Computed values

At the r2SCAN+rVV10 level, an isolated slab with 8 metal-atom layers built from bulk P42/nmc HfO2 in the (112) orientation (HCl adsorbed on both surfaces at 3 per 36 Å² each, indexed to lattice parameters 3.6, 3.6 and 5.2 Å) (remark: not checked against measurements; it may have no barrier to the lower form; only metastable) shows a ⟨M–OH⟩ bond length for surface OH shared by 3 metal centers of 2.26 Å, an average Bader charge of surface OH bonded to 3 cations of -0.69 e, an average metal–H2O bond length of surface μ_1-H2O of 2.15 Å and a ⟨q_Bader⟩ of μ_1-H2O at the surface of 0.01 e.

At the r2SCAN+rVV10 level, a free-standing (10-10) film of 6 cation layers cut from wurtzite (P63mc) ZnO (2×1 cell, with 2 H2O taken up on each face per 34 Å² cell) (remark: not checked against measurements) shows a ⟨M–OH⟩ bond length for surface OH shared by 3 metal centers of 2.03 Å, an average Bader charge of surface OH bonded to 3 cations of -0.65 e, an average metal–H2O bond length of surface μ_1-H2O of 2.02 Å and a ⟨q_Bader⟩ of μ_1-H2O at the surface of 0.02 e.

At the r2SCAN+rVV10 level, a polar o-phase (Pca21) Hf0.5Zr0.5O2 (011) film with 8 layers of metal ions and vacuum on both sides (c as the polar axis, Hf layers alternating with Zr layers, each surface carrying 3 adsorbed HCl per 37 Å²) (remark: not checked against measurements; it may have no barrier to the lower form; only metastable) shows a mean distance from OH to its 3 neighboring cations at the surface with positive polarization charge of 2.20 Å, an avg. Bader partial charge of OH (bound to 3 cations, positive polar surface) of -0.68 e and a mean Bader charge of H2O bound to no cations (at the polarization's positive face) of 0.05 e.

According to r2SCAN+rVV10, a polar o-phase (Pca21) ZrO2 (110) film with 8 layers of metal ions and vacuum on both sides (P ∥ c, 2 H2O(ads) per face, 37 Å² cell) (remark: not checked against measurements) has a ⟨M–OH⟩ bond length for surface OH shared by 3 metal centers of 2.28 Å and an average Bader charge of surface OH bonded to 3 cations of -0.70 e.